Computed values

[r2SCAN+rVV10] freestanding Hf0.5Zr0.5O2 membrane with (100) faces and 8 cation layers, derived from the tetragonal P42/nmc polymorph, indexed with a = 3.6 Å, b = 3.6 Å, c = 5.2 Å, Hf and Zr on alternating planes, each surface with 2 × (2 F in place of one O) per 37 Å² (remark: not checked against measurements): energy of the parent bulk crystal relative to the bulk monoclinic (P21/c) phase = 94.5 meV per cation
[PBEsol on r2SCAN+rVV10 geometries] a free-standing (101) film of 8 cation layers cut from polar orthorhombic (Pca21) ZrO2, polar axis c, with 1 H2O taken up on each face per 37 Å² cell (remark: not checked against measurements): energy of the parent bulk crystal relative to the bulk monoclinic (P21/c) phase = 52.3 meV per cation
[PBEsol on r2SCAN+rVV10 geometries] free-standing (001) slab of antipolar orthorhombic (Pbca) HfO2 with 2 cation layers, hkl relative to a 10.0 Å × 5.2 Å × 5.0 Å cell, unpassivated (remark: not checked against measurements): energy of the parent bulk crystal relative to the bulk monoclinic (P21/c) phase = 42.3 meV per cation